Calculated properties

According to r²SCAN+rVV10, CsNaAgBr<sub>3</sub> in P2<sub>1</sub>/m, no. 11 has an electron effective mass along b of 0.44 m_0, an electron m* at 5° relative to the a–b plane normal of 0.57 m_0 and an electron effective mass along a direction 5° from [100] of 0.65 m_0. According to r²SCAN+rVV10, HgCdGeSe<sub>4</sub> in I-4, no. 82 has an electron mass m* in the basal (ab) plane of 0.12 m_0 and an effective electron mass in the c direction of 0.15 m_0. According to r²SCAN+rVV10, Cs<sub>2</sub>SCl<sub>4</sub> in I4/mmm, no. 139 has an electron mass m* in the basal (ab) plane of 0.70 m_0. At the r2SCAN meta-GGA level, Tl3ReClF6 in P4/mbm shows an electron mass m* in the basal (ab) plane of 0.66 m_0 and an effective electron mass in the c direction of 0.49 m_0. At the r²SCAN+U level, LiAlVF<sub>6</sub> in P-31c, no. 163 shows an electron mass m* in the basal (ab) plane of 0.61 m_0 and an effective electron mass in the c direction of 0.66 m_0. At the r2SCAN meta-GGA level, CsRb<sub>2</sub>Al<sub>3</sub>F<sub>12</sub> in R-3m, no. 166 shows an electron mass m* in the basal (ab) plane of 0.51 m_0 and an effective electron mass in the c direction of 0.60 m_0. According to r²SCAN+rVV10, BaSnBr<sub>6</sub> in C2/m, no. 12 has an electron effective mass at 7° from [101] of 0.19 m_0, an electron effective mass along b of 0.33 m_0 and an electron effective mass at 8° from [10−1] of 0.41 m_0. According to r²SCAN+rVV10, ordered Cs<sub>0.8</sub>Rb<sub>0.2</sub>Cl in Immm, no. 71 has an a-axis electron effective mass of 0.42 m_0, an electron effective mass along b of 0.42 m_0 and an effective electron mass in the c direction of 0.43 m_0. According to r²SCAN+rVV10, C<sub>14</sub>H<sub>14</sub>Cu<sub>2</sub>I<sub>2</sub>N<sub>4</sub> in C2/c, no. 15 has an effective mass of electrons at an angle of 16° to the crystallographic c axis of 3.3 m_0, an effective mass of electrons at an angle of 16° to the normal of the (100) plane of 12 m_0 and an electron effective mass along b of 14 m_0. According to r2SCAN meta-GGA, CuAuF<sub>4</sub> in P-1, no. 2 has an electron effective mass at 7° from [01−1] of 2.0 m_0, an electron effective mass at 9° from [1−1−1] of 4.0 m_0 and an electron effective mass at 22° from [110] of 43 m_0. At the r²SCAN+rVV10 level, C<sub>9</sub>H<sub>11</sub>FN<sub>2</sub>O<sub>3</sub> in P-1, no. 2 shows an effective mass of electrons at an angle of 14° to the crystallographic c axis of 0.95 m_0 and an electron effective mass along a direction 5° from [100] of 10 m_0. At the r2SCAN meta-GGA level, BaZnOS in Cmcm, no. 63 shows an a-axis electron effective mass of 0.25 m_0, an electron effective mass along b of 0.58 m_0 and an effective electron mass in the c direction of 0.99 m_0. According to r²SCAN+U, BaNi(PO<sub>4</sub>)<sub>2</sub> in C2/m, no. 12 has an electron effective mass along b of 1.2 m_0, an electron effective mass at 6° from [10−1] of 3.0 m_0 and an electron effective mass at 7° from [101] of 22 m_0. At the r2SCAN meta-GGA level, PbAl12O19 in P63/mmc shows an electron mass m* in the basal (ab) plane of 0.41 m_0 and an effective electron mass in the c direction of 32 m_0. At the r²SCAN+rVV10 level, RbYS2 in R-3m shows an electron mass m* in the basal (ab) plane of 0.51 m_0 and an effective electron mass in the c direction of 0.69 m_0. According to r²SCAN+rVV10, Ra<sub>3</sub>SrS<sub>4</sub> in Cmmm, no. 65 has an electron effective mass along b of 0.42 m_0, an effective electron mass in the c direction of 0.53 m_0 and an a-axis electron effective mass of 0.53 m_0.